| formula | case | method | remark | mean ICOHP per F-W bond, added F with 3 W neighbors [eV] | mean ICOBI per F–W bond, added F with 3 W neighbours |
|---|---|---|---|---|---|
| W(110)-(2×1)-O (0.5 ML, threefold hollow sites) after adsorption of 3.5 F atoms/nm² | 1.13 nm² cell | r2SCAN+rVV10 | from a provisional projection | -1.93 | 0.20 |